First-principles data

r2SCAN with semicore states gives a Ga atom (bonded to 4 O at 1.81 to 1.86 Å) in amorphous InGaZnO4 of low density (5.24 g/cm³) (defect-free, quenched sample 7) (remark: such values missed their lab check; a learned potential made the glass) a NQCC C_Q for Ga-71 of 12.6 MHz.